Computed values

G0W0@ωB97X-D3(BJ)//ωB97X-D3(BJ) run on gaseous Rh(hfac)(C2H4)2, name: bis(ethylene)(hexafluoroacetylacetonato)rhodium (remark: not checked against measurements) finished: binding energy of occupied level 37 (counted from the highest, with levels of like energy grouped) = 41.0 eV